HSE06 hybrid DFT run on SrSnO3 (Imma), P substituting for O (4-fold site), 4.17% P finished: computed largest energy gap near the Fermi level = 1.511 eV, computed HOMO-LUMO gap = 1.511 eV, total spin magnetic moment of the cell = 1 μ_B, largest atomic spin magnetic moment = 0.357 μ_B [experimental value: undoped SrSnO3 (Pnma): band gap = 4.0 eV (approximate value)]
DFT (PBEsol) run on Ga₃PdSr₂ (#187) finished: formation enthalpy = -0.56 eV per atom
PBEsol+SOC run on O₆Ru₂Sr (#162), substitutional In impurity at the Ru site (InRu), with 16.7% indium (remark: doubtful: the moment doesn't fit the electron count, so bands are partly filled on this k-mesh) finished: total spin magnetic moment of the cell = 0.761 μ_B, largest atomic spin magnetic moment = 0.214 μ_B, highest atom-resolved orbital moment m_L in absolute value = 0.003 μ_B
HISS run on Co₃HfZr₂ (#164) (remark: doubtful) finished: largest atomic spin magnetic moment = 1.693 μ_B
HSEsol run on AuBaMg₂, (001)-oriented film, ca. 13 Å thick, in the ordered crystal's own setting, outermost Mg sites occupied by Li finished: computed band gap = 0.00 eV
r2SCAN+D4 run on LiSbS (P21/m) finished: computed band gap = 0.00 eV
r2SCAN-L run on Rh2ZnSn4 (R-3m), (10-11) surface, 11.1 Å film finished: work function = 4.37 eV
SOGGA run on (110) MoNbW₂ surface (#225), 4.5 Å thick finished: work function = 4.48 eV
r2SCAN meta-GGA run on GeMoO₄ (#109), neutral Ge vacancy (VGe), vs. pure elements, 24 atoms/cell finished: E_form = 2.57 eV
MACE-MPA-0 (machine-learned potential) run on La3MnInS7 (P63) (remark: not the ground state) finished: V/N = 24.2 Å3/atom
r2SCAN meta-GGA run on CuMnS₄Zr (#74), neutral Zr vacancy (VZr), periodic cell with 28 atoms finished: density of states within about 0.4 eV of the Fermi energy = 0.389 states/eV per atom, near-E_F spin polarization = 66.72 %, total spin magnetic moment of the cell = 12.01 μ_B, largest atomic spin magnetic moment = 3.589 μ_B
DFT (PBEsol) run on Pt₂SnY, (101̄0)-oriented film, around 12 angstroms thick, outermost platinum swapped out for gold finished: density of states within about 0.2 eV of the Fermi energy = 0.481 states/eV per atom
r2SCAN+rVV10 run on Cu₆Se₈SnW (#216), substitutional Mn impurity at the Cu site (MnCu), site fraction 1/24 finished: total spin magnetic moment of the cell = 4 μ_B, largest atomic spin magnetic moment = 3.987 μ_B
DFT (PBEsol) run on O₇Si₂Y₂ (#96) finished: computed band gap = 5.15 eV
r2SCAN meta-GGA run on CaAu2GaAl, (100) film, about 8 Å thick, with Zn for the outermost Al finished: work function = 3.74 eV
r2SCAN meta-GGA run on Au₆Ca₂Sb, (101̄0)-oriented film, ca. 11 Å thick, in the ordered crystal's own setting, outermost Au sites occupied by Cu finished: density of states within about 0.2 eV of the Fermi energy = 0.342 states/eV per atom